Computed values

Within r2SCANh, V2In4Fe8CaO24 in P-3m1 is found to have a theoretical band gap of 2.62 eV. Within r2SCAN+U+rVV10, Sn2Mn2O5 in P-1 is found to have a largest atomic moment of 4.17 μB, a magnetisation of 0.00 T and a lead of parallel spins over the best other order of -31 meV per magnetic atom. Within r2SCAN+rVV10, Ir2RuO7 in P21212 is found to have a density of 9.50 g/cm³, an energy above competing phases of 34 meV/atom, a cohesive energy of 5.13 eV/atom and a states at Fermi level of 0.44 per eV per atom. Within r2SCAN, HfMo3O6 in C2/m is found to have a density of 7.31 g/cm³, an energy above competing phases of 116 meV/atom, a cohesive energy of 6.32 eV/atom and a states at Fermi level of 0.11 per eV per atom. Within HSE06, Al2CaSe4 in R-3m is found to have a theoretical least direct gap of 1.64 eV and a theoretical band gap with spin-orbit coupling of 1.50 eV. Fe3Ir4Ga in P4/mmm was studied in r2SCAN, where its density equals 15.44 g/cm³, its energy above competing phases equals 6 meV/atom, its cohesive energy equals 5.94 eV/atom and its states at Fermi level equals 0.26 per eV per atom. Within r2SCAN+rVV10, GaBi3Se6 in P3m1 is found to have a volume of 28.2 Å³ per atom. Within r2SCAN, CoMnGe in P4/nmm is found to have a volume of 13.7 Å³ per atom. Within r2SCAN, PdNi4Co4 in I4/mmm is found to have an energy of formation of 0.04 eV per atom. Within r2SCAN+rVV10, GeS3 in C2 is found to have a net moment of 0.00 μB per atom. FeCuTmBaO5 in P4mm was studied in r2SCAN+U (remark: 4f moments left out), where its largest atomic moment equals 3.72 μB, its magnetisation equals 0.00 T and its lead of parallel spins over the best other order equals -122 meV per magnetic atom. IrTh3H4O4 in P4/mmm was studied in r2SCAN+rVV10, where its net moment equals 0.00 μB per atom. Within r2SCAN, YScO4 in Cm is found to have a net moment of 0.00 μB per atom. Within r2SCAN+rVV10, NbAgSiS4 in P4122 is found to have a volume of 18.9 Å³ per atom. SnGeC in C2/m was studied in r2SCAN, where its net moment equals 0.00 μB per atom. V8Al2ScNaK2Si14O46 in P1 was studied in r2SCAN+U+rVV10 (remark: the magnetic order is undecided), where its net moment equals 0.05 μB per atom. CsRbPbSn in C2/c was studied in r2SCAN+rVV10, where its bulk modulus equals 12 GPa. Within r2SCAN, C14 Al2Zr is found to have a volume of 17.6 Å³ per atom. TiC6 in P6/mmm (double counting: fixed, bands: r2scan, kelvin: 600) was studied in r2SCAN+DMFT at 600 K with a fixed double counting, where its magnetic ions' share of the states at the poorer edge of the gap by DMFT, taken as 0 if there is no gap or a wide band sets it equals 0.00 %. Within r2SCAN, SrNbO2 in Immm is found to have a net moment of 0.00 μB per atom. Within r2SCAN, In2MgSiN4 in Pmn21 is found to have a volume of 12.9 Å³ per atom. V2MnBiTe2 in P-3m1 was studied in r2SCAN+rVV10, where its density equals 7.41 g/cm³, its cohesive energy equals 3.84 eV/atom and its states at Fermi level equals 0.211 per eV per atom. troilite (FeS) in P-62c was studied in HSE06, where its theoretical least direct gap equals 2.32 eV. Experimentally, it has a band gap of 0.1 eV (p-type). Within r2SCAN, ZnSr2AsN in P21/m is found to have a net moment of 0.00 μB per atom.